| Compound | Symmetry | Method | Shear modulus [GPa] | Young's modulus [GPa] | Poisson ratio | Density [g/cm³] | Hydrostatic bulk modulus [GPa] | Universal anisotropy index |
|---|---|---|---|---|---|---|---|---|
| AgAsF6 | P-31c | r²SCAN | 5.4 | 14.5 | 0.35 | 4.38 | 16.2 | 8.3 |
| SrNi4O8 | R-3m | r2SCAN+U | 52.7 | 135 | 0.28 | 4.50 | 96.6 | 2.4 |